Compound; Symmetry; Case; Functional; Remark; Isotropic ⁶⁹Ga hyperfine coupling a [MHz]; Axial ⁶⁹Ga hyperfine coupling b (A∥ = a + 2b) [MHz]
wurtzite GaN; P63mc; Mn on Ga's site next to a vacancy of N, charge +3, spin 2, about Cs symmetry, nucleus: Ga with 4 N at 1.92 to 1.95 Å, 3.26 Å from the atom with the most spin, mean of 2 alike; HSE; the isotropic part lacks core polarization; 17.9; 1.36